{"formula": "dissociation of adsorbed TaHI4 into TaI4* and H* on Al-terminated Al3Ta(110)", "xc": "harmonic transition-state theory on r2SCAN+rVV10//rev-vdW-DF2", "remark": "the same calculation in rev-vdW-DF2 missed its lab check on barriers", "base-10 logarithm of the forward reaction rate constant in s⁻¹ at 200 °C": 7.5, "base-10 logarithm of the forward reaction rate constant in s⁻¹ at 300 °C": 8.4, "base-10 logarithm of the forward reaction rate constant in s⁻¹ at 400 °C": 9.1, "log10 of the reverse rate constant in s⁻¹ at 300 °C, per site at unit coverages": 9.9}
{"formula": "L12 Zn3Ti", "sg": "Pm-3m, no. 221", "xc": "rev-vdW-DF2", "remark": "not checked against measurements", "ΔEf [eV/atom]": -0.2}
{"formula": "bare TiN(100)", "case": "etch step *Ti + *NH2 + HF(g) → *Ti-F + NH3(g) (HF turning NH2 into NH3; once the site has reacted with 2 HF), 1.16 nm² cell", "xc": "rev-vdW-DF2//r2SCAN+rVV10", "remark": "not checked against measurements; a barrierless path may exist; a higher saddle may lie on the way; its electronic state is in doubt; the saddle covers only a later part of the step", "transition-state energy relative to the initial state of the path [eV]": 0.35, "saddle-point energy relative to the separated reactants [eV]": -1.55, "max_(i<j) (Ej − Ei) along the reaction path, including desorption [eV]": 1.35}
{"formula": "clean Si-Co-Si trilayer-terminated CoSi2(111)", "case": "surface Si atom (bonded to 3 Co and 2 Si, and to O of the adsorbate; level with the adsorbate-free surface's top heavy atom) beside intact adsorbed CO2, surface coverage 0.91 nm⁻²", "xc": "r2SCAN on r2SCAN+rVV10 geometries", "ground-state QTAIM charge of Si [e]": 1.12, "Bader charge on Si in the core-hole state, including the charge of the hole [e]": 0.30}
{"formula": "pair of neutral Ge and Rh atoms in vacuum", "case": "lowest-lying state found, measured from the free-atom dissociation limit", "xc": "scalar-relativistic ωB97M-V", "remark": "not checked against measurements", "interaction energy at a separation of 0.3 Å [eV]": 8996.9, "interaction energy at a separation of 0.35 Å [eV]": 6010.2, "interaction energy at a separation of 0.4 Å [eV]": 4183.2, "interaction energy at a separation of 0.45 Å [eV]": 3026.2, "interaction energy at a separation of 0.5 Å [eV]": 2171.8, "interaction energy at a separation of 0.6 Å [eV]": 1143.2}
{"formula": "diamond (C)", "case": "In(C) defect, q = -1", "xc": "HSE06", "remark": "from a small supercell, whose images affect the defect strongly", "In–C distance to the 4 nearest C neighbors [Å]": 1.88, "harmonic indium–carbon stretch constant for the 4 closest carbon atoms [eV/Å²]": 31.4}
{"formula": "CHCHCHCHC adsorbed on the Ni (111) facet", "xc": "optB88-vdW//rev-vdW-DF2", "remark": "the same calculation in rev-vdW-DF2 missed its lab check", "formation energy with CH4(g) and H2(g) as reference states [eV]": 5.23}
{"formula": "Au", "sg": "Fm-3m, no. 225", "case": "Ga on Au's site at the intrinsic stacking fault on (111), referenced to the corresponding site in the bulk crystal", "xc": "PBEsol on rescaled r2SCAN geometries (VASP)", "remark": "not checked against measurements", "segregation energy in a hexagonally stacked layer 1.2 Å from the fault centre [eV]": -0.065, "E_seg (cubic stacking, 3.6 Å from the fault midplane) [eV]": -0.033}